First-principles data

- SrRh3C [No. 221]: DFT (r2SCAN) bare conduction-electron plasma energy E_p 4.13 eV, lowest-energy plasmon 12.30 eV, solar energy absorption of an opaque layer 45 %, luminous transmittance T_lum for a 10 nm thin film 19 %, ⟨ε_2^inter⟩ (800–2500 nm) 18
- Hf6P2S [No. 12]: DFT (r2SCAN) bare conduction-electron plasma energy E_p 3.10 eV, unscreened plasma energy (minimum over polarisation directions) 2.83 eV, lowest-energy plasmon 19.57 eV, solar energy absorption of an opaque layer 45 %, luminous transmittance T_lum for a 10 nm thin film 25 %, hyperbolic bandwidth 0.00 eV
- CaPt2Zn2 [No. 139]: DFT (r2SCAN) bare conduction-electron plasma energy E_p 4.70 eV, unscreened plasma energy (minimum over polarisation directions) 2.61 eV, lowest-energy plasmon 11.00 eV, negative of the ratio of the real to the imaginary part of the permittivity at 633 nm 0.58, solar energy absorption of an opaque layer 34 %, luminous transmittance T_lum for a 10 nm thin film 28 %
- YScMgGa [No. 216]: DFT (r2SCAN) bare conduction-electron plasma energy E_p 2.94 eV, lowest-energy plasmon 13.08 eV, interband transition threshold 0.60 eV, negative of the ratio of the real to the imaginary part of the permittivity at 633 nm 0.01, solar energy absorption of an opaque layer 45 %, luminous transmittance T_lum for a 10 nm thin film 22 %
- Tm3Ni6Si2 [No. 229]: DFT (r2SCAN) bare conduction-electron plasma energy E_p 1.59 eV, lowest-energy plasmon 15.94 eV, negative of the ratio of the real to the imaginary part of the permittivity at 633 nm 0.44, solar energy absorption of an opaque layer 40 %, luminous transmittance T_lum for a 10 nm thin film 20 %, ⟨ε_2^inter⟩ (800–2500 nm) 43
- Y2MnGaC [P4/mmm]: DFT (r2SCAN) bare conduction-electron plasma energy E_p 3.35 eV, unscreened plasma energy (minimum over polarisation directions) 2.89 eV, lowest-energy plasmon 14.24 eV, solar energy absorption of an opaque layer 49 %, luminous transmittance T_lum for a 10 nm thin film 25 %, hyperbolic bandwidth 0.00 eV
- BaAuAl2Si [No. 107]: DFT (r2SCAN) bare conduction-electron plasma energy E_p 3.83 eV, unscreened plasma energy (minimum over polarisation directions) 2.34 eV, lowest-energy plasmon 12.58 eV, solar energy absorption of an opaque layer 46 %, luminous transmittance T_lum for a 10 nm thin film 19 %, hyperbolic bandwidth 0.00 eV
- Tl5Cu14Se10 [No. 12]: DFT (r2SCAN) bare conduction-electron plasma energy E_p 1.18 eV, unscreened plasma energy (minimum over polarisation directions) 0.56 eV, lowest-energy plasmon 12.97 eV, solar energy absorption of an opaque layer 65 %, luminous transmittance T_lum for a 10 nm thin film 38 %, hyperbolic bandwidth 0.18 eV
- TbNiSn [No. 62]: DFT (r2SCAN) bare conduction-electron plasma energy E_p 3.42 eV, unscreened plasma energy (minimum over polarisation directions) 3.01 eV, lowest-energy plasmon 14.63 eV, solar energy absorption of an opaque layer 50 %, luminous transmittance T_lum for a 10 nm thin film 33 %, hyperbolic bandwidth 0.00 eV
- PdCuAs [No. 107]: DFT (r2SCAN) bare conduction-electron plasma energy E_p 6.73 eV, unscreened plasma energy (minimum over polarisation directions) 6.34 eV, lowest-energy plasmon 17.32 eV, negative of the ratio of the real to the imaginary part of the permittivity at 633 nm 0.04, solar energy absorption of an opaque layer 37 %, luminous transmittance T_lum for a 10 nm thin film 24 %
- Ca2YPt4Ge3 [No. 115]: DFT (r2SCAN) bare conduction-electron plasma energy E_p 3.53 eV, unscreened plasma energy (minimum over polarisation directions) 3.02 eV, lowest-energy plasmon 14.51 eV, negative of the ratio of the real to the imaginary part of the permittivity at 633 nm 0.18, solar energy absorption of an opaque layer 45 %, luminous transmittance T_lum for a 10 nm thin film 41 %
- CaMgAu6 [P4/mmm]: DFT (r2SCAN) bare conduction-electron plasma energy E_p 7.21 eV, unscreened plasma energy (minimum over polarisation directions) 7.13 eV, negative of the ratio of the real to the imaginary part of the permittivity at 633 nm 2.1, solar energy absorption of an opaque layer 21 %, luminous transmittance T_lum for a 10 nm thin film 44 %, hyperbolic bandwidth 0.00 eV
- AcPtSn2 [No. 63]: DFT (r2SCAN) bare conduction-electron plasma energy E_p 4.17 eV, unscreened plasma energy (minimum over polarisation directions) 2.84 eV, lowest-energy plasmon 12.20 eV, solar energy absorption of an opaque layer 45 %, luminous transmittance T_lum for a 10 nm thin film 28 %, hyperbolic bandwidth 0.00 eV
- HfTi5C6 [No. 12]: DFT (r2SCAN) bare conduction-electron plasma energy E_p 3.73 eV, lowest-energy plasmon 11.40 eV, solar energy absorption of an opaque layer 50 %, luminous transmittance T_lum for a 10 nm thin film 27 %, hyperbolic bandwidth 0.00 eV, ⟨ε_2^inter⟩ (800–2500 nm) 26
- Mg2IrCu [P4/mmm]: DFT (r2SCAN) bare conduction-electron plasma energy E_p 6.21 eV, unscreened plasma energy (minimum over polarisation directions) 3.64 eV, lowest-energy plasmon 14.92 eV, negative of the ratio of the real to the imaginary part of the permittivity at 633 nm 0.35, solar energy absorption of an opaque layer 33 %, luminous transmittance T_lum for a 10 nm thin film 28 %
- SnSbAs [No. 156]: r²SCAN+rVV10 bare conduction-electron plasma energy E_p 9.90 eV, lowest-energy plasmon 5.56 eV, negative of the ratio of the real to the imaginary part of the permittivity at 633 nm 2.6, solar energy absorption of an opaque layer 10 %, luminous transmittance T_lum for a 10 nm thin film 16 %, hyperbolic bandwidth 0.00 eV
- La4CeN5 [No. 79]: DFT (r2SCAN) bare conduction-electron plasma energy E_p 2.41 eV, unscreened plasma energy (minimum over polarisation directions) 2.27 eV, lowest-energy plasmon 12.06 eV, solar energy absorption of an opaque layer 71 %, luminous transmittance T_lum for a 10 nm thin film 61 %, hyperbolic bandwidth 0.00 eV
- Y3Mg4Ag [No. 123]: DFT (r2SCAN) bare conduction-electron plasma energy E_p 3.13 eV, unscreened plasma energy (minimum over polarisation directions) 2.91 eV, lowest-energy plasmon 11.33 eV, negative of the ratio of the real to the imaginary part of the permittivity at 633 nm 0.53, solar energy absorption of an opaque layer 37 %, luminous transmittance T_lum for a 10 nm thin film 31 %
- YCu2F8 [No. 97]: DFT (r2SCAN) bare conduction-electron plasma energy E_p 0.77 eV, unscreened plasma energy (minimum over polarisation directions) 0.67 eV, lowest-energy plasmon 0.86 eV, energy width of the transparent range above the plasmon 1.57 eV, solar energy absorption of an opaque layer 91 %, luminous transmittance T_lum for a 10 nm thin film 95 %
- TaPd6Sn [No. 123]: DFT (r2SCAN) bare conduction-electron plasma energy E_p 3.01 eV, solar energy absorption of an opaque layer 39 %, luminous transmittance T_lum for a 10 nm thin film 12 %, hyperbolic bandwidth 0.00 eV, ⟨ε_2^inter⟩ (800–2500 nm) 36
- In2Hf3S6 [C2/m]: DFT (r2SCAN) bare conduction-electron plasma energy E_p 2.85 eV, unscreened plasma energy (minimum over polarisation directions) 1.07 eV, lowest-energy plasmon 8.97 eV, solar energy absorption of an opaque layer 65 %, luminous transmittance T_lum for a 10 nm thin film 70 %, hyperbolic bandwidth 0.56 eV
- Sc2Ni9Sn [No. 123]: DFT (r2SCAN) bare conduction-electron plasma energy E_p 2.87 eV, unscreened plasma energy (minimum over polarisation directions) 2.45 eV, lowest-energy plasmon 14.38 eV, negative of the ratio of the real to the imaginary part of the permittivity at 633 nm 0.24, solar energy absorption of an opaque layer 39 %, luminous transmittance T_lum for a 10 nm thin film 18 %
- CaRhPdP2 [No. 119]: DFT (r2SCAN) bare conduction-electron plasma energy E_p 3.91 eV, unscreened plasma energy (minimum over polarisation directions) 2.93 eV, lowest-energy plasmon 16.17 eV, negative of the ratio of the real to the imaginary part of the permittivity at 633 nm 0.13, solar energy absorption of an opaque layer 49 %, luminous transmittance T_lum for a 10 nm thin film 40 %
- PdPt3As [No. 63]: DFT (r2SCAN) bare conduction-electron plasma energy E_p 5.36 eV, unscreened plasma energy (minimum over polarisation directions) 5.02 eV, lowest-energy plasmon 22.39 eV, negative of the ratio of the real to the imaginary part of the permittivity at 633 nm 0.28, solar energy absorption of an opaque layer 35 %, luminous transmittance T_lum for a 10 nm thin film 25 %
- Mg5Pt6Sn [No. 65]: DFT (r2SCAN) bare conduction-electron plasma energy E_p 6.31 eV, unscreened plasma energy (minimum over polarisation directions) 5.23 eV, lowest-energy plasmon 17.36 eV, negative of the ratio of the real to the imaginary part of the permittivity at 633 nm 0.42, solar energy absorption of an opaque layer 33 %, luminous transmittance T_lum for a 10 nm thin film 29 %
- YFe3Si2 [No. 194]: DFT (r2SCAN) bare conduction-electron plasma energy E_p 4.04 eV, unscreened plasma energy (minimum over polarisation directions) 2.78 eV, lowest-energy plasmon 17.14 eV, negative of the ratio of the real to the imaginary part of the permittivity at 633 nm 0.11, solar energy absorption of an opaque layer 44 %, luminous transmittance T_lum for a 10 nm thin film 29 %
- Mg2AgAu3 [No. 123]: DFT (r2SCAN) bare conduction-electron plasma energy E_p 7.90 eV, negative of the ratio of the real to the imaginary part of the permittivity at 633 nm 2.2, solar energy absorption of an opaque layer 16 %, luminous transmittance T_lum for a 10 nm thin film 31 %, hyperbolic bandwidth 0.00 eV, ⟨ε_2^inter⟩ (800–2500 nm) 37
- La6AuZn5 [Immm]: DFT (r2SCAN) bare conduction-electron plasma energy E_p 3.34 eV, unscreened plasma energy (minimum over polarisation directions) 2.99 eV, lowest-energy plasmon 11.79 eV, negative of the ratio of the real to the imaginary part of the permittivity at 633 nm 0.19, solar energy absorption of an opaque layer 37 %, luminous transmittance T_lum for a 10 nm thin film 22 %
- LaYMg14 [P-6m2]: DFT (r2SCAN) bare conduction-electron plasma energy E_p 3.41 eV, unscreened plasma energy (minimum over polarisation directions) 2.80 eV, lowest-energy plasmon 10.93 eV, negative of the ratio of the real to the imaginary part of the permittivity at 633 nm 1.3, solar energy absorption of an opaque layer 23 %, luminous transmittance T_lum for a 10 nm thin film 26 %
- La8NiAg2 [No. 12]: DFT (r2SCAN) bare conduction-electron plasma energy E_p 2.28 eV, unscreened plasma energy (minimum over polarisation directions) 2.00 eV, lowest-energy plasmon 11.06 eV, negative of the ratio of the real to the imaginary part of the permittivity at 633 nm 0.51, solar energy absorption of an opaque layer 33 %, luminous transmittance T_lum for a 10 nm thin film 22 %
- Sc2PtSn2 [No. 12]: DFT (r2SCAN) bare conduction-electron plasma energy E_p 2.62 eV, unscreened plasma energy (minimum over polarisation directions) 2.26 eV, lowest-energy plasmon 14.13 eV, solar energy absorption of an opaque layer 48 %, luminous transmittance T_lum for a 10 nm thin film 24 %, hyperbolic bandwidth 0.00 eV
- Pt2CuAu6 [No. 12]: DFT (r2SCAN) bare conduction-electron plasma energy E_p 6.48 eV, unscreened plasma energy (minimum over polarisation directions) 6.33 eV, lowest-energy plasmon 23.81 eV, negative of the ratio of the real to the imaginary part of the permittivity at 633 nm 0.52, solar energy absorption of an opaque layer 32 %, luminous transmittance T_lum for a 10 nm thin film 27 %